gaseous W(OMe)2, name: dimethoxotungsten | ωB97M-V//ωB97X-D3(BJ) (remark: a ground state's spin is unsure) | ΔE_relax (cation, neutral geometry → cation geometry) -0.06 eV
gaseous CH3Br, name: bromomethane | ωB97M-V//ωB97X-D3(BJ) | ΔE_relax (cation, neutral geometry → cation geometry) -0.03 eV
gaseous PtF6, name: platinum hexafluoride | ωB97M-V//ωB97X-D3(BJ) | ΔE_relax (cation, neutral geometry → cation geometry) -0.15 eV | energy of the relaxed anion relative to the anion at the neutral geometry -0.18 eV
gaseous LaH2(OH), name: dihydrido(hydroxo)lanthanum | ωB97M-V//ωB97X-D3(BJ) | positive-ion energy change on relaxing from the neutral's geometry (ion undergoes rearrangement) -2.58 eV | energy of the relaxed anion relative to the anion at the neutral geometry -0.03 eV
gaseous NbF4(NCO), name: tetrafluoro(isocyanato)niobium | ωB97M-V//ωB97X-D3(BJ) | ΔE_relax (cation, neutral geometry → cation geometry) -1.49 eV | energy of the relaxed anion relative to the anion at the neutral geometry -0.72 eV
gaseous Rh(C5Me5)(cod), name: (1,5-cyclooctadiene)(pentamethylcyclopentadienyl)rhodium | ωB97M-V//ωB97X-D3(BJ) | ΔE_relax (cation, neutral geometry → cation geometry) -0.48 eV
gaseous Nb(SiH3)F4, name: tetrafluoro(silyl)niobium | ωB97M-V//ωB97X-D3(BJ) | positive-ion energy change on relaxing from the neutral's geometry (ion undergoes rearrangement) -2.64 eV | energy of the relaxed anion relative to the anion at the neutral geometry -0.80 eV
gaseous Ta(NEtMe)2, name: bis(ethylmethylamido)tantalum | ωB97M-V//ωB97X-D3(BJ) (remark: a ground state's spin is unsure) | positive-ion energy change on relaxing from the neutral's geometry (ion undergoes rearrangement) -0.27 eV
gaseous AlH2(OH), name: dihydrido(hydroxo)aluminium | ωB97M-V//ωB97X-D3(BJ) | ΔE_relax (cation, neutral geometry → cation geometry) -0.55 eV
gaseous GaMe2(SMe), name: (methanethiolato)dimethylgallium | ωB97M-V//ωB97X-D3(BJ) | ΔE_relax (cation, neutral geometry → cation geometry) -0.46 eV
gaseous LaEtCl2, name: dichloro(ethyl)lanthanum | ωB97M-V//ωB97X-D3(BJ) | ΔE_relax (cation, neutral geometry → cation geometry) -0.99 eV | energy of the relaxed anion relative to the anion at the neutral geometry -0.16 eV
gaseous WF2, name: tungsten difluoride | ωB97M-V//ωB97X-D3(BJ) (remark: a ground state's spin is unsure) | ΔE_relax (cation, neutral geometry → cation geometry) -0.10 eV | energy of the relaxed anion relative to the anion at the neutral geometry -0.30 eV
gaseous ZnMe2(PMe3), name: dimethyl(trimethylphosphine)zinc | ωB97M-V//ωB97X-D3(BJ) | ΔE_relax (cation, neutral geometry → cation geometry) -1.00 eV
gaseous RhCl3, name: rhodium trichloride | ωB97M-V//ωB97X-D3(BJ) (remark: a ground state's spin is unsure) | ΔE_relax (cation, neutral geometry → cation geometry) -0.03 eV | energy of the relaxed anion relative to the anion at the neutral geometry -1.07 eV
gaseous C2F5CH2OH, name: 2,2,3,3,3-pentafluoro-1-propanol | ωB97M-V//ωB97X-D3(BJ) | ΔE_relax (cation, neutral geometry → cation geometry) -0.67 eV
gaseous TaCl4(acac), name: (acetylacetonato)tetrachlorotantalum | ωB97M-V//ωB97X-D3(BJ) | ΔE_relax (cation, neutral geometry → cation geometry) -0.62 eV | energy of the relaxed anion relative to the anion at the neutral geometry -0.18 eV
gaseous Si(O)H2, name: dihydridooxosilicon | ωB97M-V//ωB97X-D3(BJ) (remark: the ion is at best metastable) | ΔE_relax (cation, neutral geometry → cation geometry) -0.32 eV
gaseous Fe(NO), name: nitrosyliron | ωB97M-V//ωB97X-D3(BJ) (remark: a ground state's spin is unsure; spin-contaminated) | ΔE_relax (cation, neutral geometry → cation geometry) -0.11 eV | energy of the relaxed anion relative to the anion at the neutral geometry -0.03 eV
gaseous TaCl4(NEt2), name: tetrachloro(diethylamido)tantalum | ωB97M-V//ωB97X-D3(BJ) (remark: the ion is at best metastable) | ΔE_relax (cation, neutral geometry → cation geometry) -1.21 eV
gaseous CClI2, name: chlorodiiodomethyl radical | ωB97M-V//ωB97X-D3(BJ) | ΔE_relax (cation, neutral geometry → cation geometry) -0.16 eV | energy of the relaxed anion relative to the anion at the neutral geometry -1.05 eV
gaseous S(OH)(OiPr), name: hydroxo(isopropoxo)sulfur | ωB97M-V//ωB97X-D3(BJ) | ΔE_relax (cation, neutral geometry → cation geometry) -0.64 eV
gaseous B(AsH3), name: (arsine)boron | ωB97M-V//ωB97X-D3(BJ) | ΔE_relax (cation, neutral geometry → cation geometry) -0.16 eV | E⁻(R_anion) − E⁻(R_neutral) for an anion made of weakly interacting fragments -0.39 eV
gaseous SiEt(NMe2)3, name: tris(dimethylamino)(ethyl)silane | ωB97M-V//ωB97X-D3(BJ) | ΔE_relax (cation, neutral geometry → cation geometry) -0.38 eV
gaseous MnI(CO)5, name: pentacarbonyliodomanganese | ωB97M-V//ωB97X-D3(BJ) | ΔE_relax (cation, neutral geometry → cation geometry) -0.29 eV | energy of the relaxed anion relative to the anion at the neutral geometry -0.93 eV
gaseous FeBr(CO), name: bromo(carbonyl)iron | ωB97M-V//ωB97X-D3(BJ) | ΔE_relax (cation, neutral geometry → cation geometry) -0.74 eV
gaseous ZnCl(OiPr), name: chloro(isopropoxo)zinc | ωB97M-V//ωB97X-D3(BJ) (remark: the ion is at best metastable) | ΔE_relax (cation, neutral geometry → cation geometry) -0.38 eV
gaseous GaMe(tBu), name: (tert-butyl)(methyl)gallium | ωB97M-V//ωB97X-D3(BJ) | ΔE_relax (cation, neutral geometry → cation geometry) -1.01 eV | energy of the relaxed anion relative to the anion at the neutral geometry -0.34 eV
gaseous Cu(N2), name: (dinitrogen)copper | ωB97M-V//ωB97X-D3(BJ) | ΔE_relax (cation, neutral geometry → cation geometry) -0.92 eV | energy of the relaxed anion relative to the anion at the neutral geometry -0.07 eV
gaseous Si(CH2tBu)(OMe)3, name: trimethoxy(neopentyl)silane | ωB97M-V//ωB97X-D3(BJ) | ΔE_relax (cation, neutral geometry → cation geometry) -0.92 eV
gaseous SnH, name: tin monohydride | ωB97M-V//ωB97X-D3(BJ) | ΔE_relax (cation, neutral geometry → cation geometry) 0.00 eV | energy of the relaxed anion relative to the anion at the neutral geometry -0.01 eV
gaseous SiHFCl2, name: dichlorofluorosilane | ωB97M-V//ωB97X-D3(BJ) | ΔE_relax (cation, neutral geometry → cation geometry) -0.67 eV
gaseous SiMe3(NC4H8), name: trimethyl(pyrrolidino)silane | ωB97M-V//ωB97X-D3(BJ) | ΔE_relax (cation, neutral geometry → cation geometry) -0.70 eV